DFT results

Formula	Symmetry	System	Functional	Remark	Substitution energy [eV]
ZrNiSi	Imm2	substitutional Hf impurity at the Zr site (site 1 of 2), 1 in 8	TM	doubtful: it includes the strain energy of another functional's geometry	0.11